SiC in F-43m, O substituting for C at the C-core Lomer edge dislocation, Burgers vector 1/2⟨110⟩, line along ⟨110⟩, glide plane (001), core structure: 5/7 ring, one defect per 12.3 Å of line
functional: HSE06 on r²SCAN geometries
remark: the same calculation in r2SCAN missed its lab check in Si; may be much too strong, as the cell's other dislocations add to the shear; the crystal between the cell's cores is strongly sheared
dislocation binding energy of the defect with charge +2, positive if attractive: 1.22 eV
dislocation binding energy of the defect with charge +1, positive if attractive: 1.53 eV
dislocation binding energy of the defect with charge 0, positive if attractive: 1.80 eV